Calculated properties

## Sr3Mg2Ag2Sb4 (space group P-3m1)
r²SCAN results
CBM effective mass: 0.30 m0

## BaHfAsPO8 (space group Cm), +1.6% biaxial strain in the (100) plane
r²SCAN results
remark: doubtful
CBM effective mass: 0.71 m0

## C2H5N11O2 (space group P-1), at 1.5 GPa
r2SCAN+D3(BJ)-ATM results
remark: doubtful
CBM effective mass: 8.47 m0

## N-Nb2O5 (space group C2/m), -3.6% biaxial strain in the (001) plane, other dimensions held
HSE06 results
CBM effective mass: 0.79 m0
observed: unstrained Nb2O5 (phase not stated): electron mass = 3 m_e (density-of-states)

## ordered Mg$_{0.25}$Hg$_{0.25}$Zn$_{0.5}$Te$_{0.25}$Se$_{0.75}$ (space group Cm), +3% biaxial strain in the (001) plane
r²SCAN results
CBM effective mass: 0.12 m0

## orthorhombic BeAg₂TiTe₄ (space group Ama2)
PBEsol results
CBM effective mass: 0.64 m0

## ordered GaTe$_{0.5}$Se$_{0.5}$ (space group P3m1)
r2SCAN+D3(BJ) results
CBM effective mass: 0.14 m0

## C$_4$Br$_4$S$_3$ (space group P-1)
HSE06+D3 results
remark: doubtful
CBM effective mass: 1.86 m0